r2SCAN predicts that RbOsIrP$_2$ in I$\bar{4}$m2, #119 has a ρ × λ (worst axis) of 268 ×10⁻¹⁶ Ω m².
r2SCAN+rVV10 predicts that La4AgSe2S in P2/m has a ρ × λ (worst axis) of 28.8 ×10⁻¹⁶ Ω m².
r2SCAN predicts that PtIn$_5$ in I4/mcm, #140 has a ρ × λ (worst axis) of 39.9 ×10⁻¹⁶ Ω m².
r2SCAN gives Mg$_3$Ir$_3$Cu$_2$B in P$\bar{6}$2m, #189 a ρ × λ (worst axis) of 22.3 ×10⁻¹⁶ Ω m².
r2SCAN gives Mg$_2$Ag$_3$Au$_3$ in Immm, #71 a ρ × λ (worst axis) of 12.4 ×10⁻¹⁶ Ω m².
r2SCAN predicts that Hf$_3$Pt$_4$Si$_4$ in Immm, #71 has a ρ × λ (worst axis) of 79.6 ×10⁻¹⁶ Ω m².
r2SCAN gives Ca$_2$Ni$_{17}$ in R$\bar{3}$m, #166 a ρ × λ (worst axis) of 14.5 ×10⁻¹⁶ Ω m² and a spin polarisation of the current of 48 %.
r2SCAN+rVV10 predicts that the cesium tantalum sulfide CsTa4S8 in R-3m has a ρ × λ (worst axis) of 858 ×10⁻¹⁶ Ω m².
r2SCAN+rVV10 gives Y$_4$BiTeSe$_2$ in P2/m, #10 a ρ × λ (worst axis) of 36.0 ×10⁻¹⁶ Ω m².
r2SCAN predicts that MnCuAu in I4mm, #107 has a ρ × λ (worst axis) of 14.0 ×10⁻¹⁶ Ω m² and a spin polarisation of the current of 50 %.
r2SCAN predicts that RhIr$_2$Sn$_4$ in R$\bar{3}$m, #166 has a ρ × λ (worst axis) of 47.9 ×10⁻¹⁶ Ω m².
r2SCAN gives CrV3S6 in P-1 a ρ × λ (worst axis) of 148 ×10⁻¹⁶ Ω m².